Calculated properties

1. NbTaV2O8 (space group Pm), spins alternating (010) planes: DFT-LDA magnetization M 0.01 μ_B/atom
2. KFeSe2 (space group C2/c), +2% biaxial strain in the (001) plane: DFT-LDA magnetization M 0.00 μ_B/atom
3. CaMn2Sb2 (space group P-3m1), at 4 GPa: HSEsol magnetization M 0.00 μ_B/atom
4. Ni3Pd3CoMn (space group P-4m2), +3% biaxial strain in the (100) plane: PW91 magnetization M 1.06 μ_B/atom
5. FeZnO2 (space group P4/mmm): GGA-PBEsol magnetization M 0.73 μ_B/atom
6. AlMn3C (space group Pm-3m), -2.4% uniaxial strain along [110], other dimensions held: GGA-PBEsol magnetization M 0.77 μ_B/atom [experimental value: unstrained AlMn3C (Pm-3m): saturation moment per atom 0.756 μB]
7. MnBeN2 (space group P63/mmc): WC magnetization M 0.25 μ_B/atom
8. CoRhLu (space group Imma), +3% biaxial strain in the (001) plane, other dimensions held: GGA-PBEsol magnetization M 0.46 μ_B/atom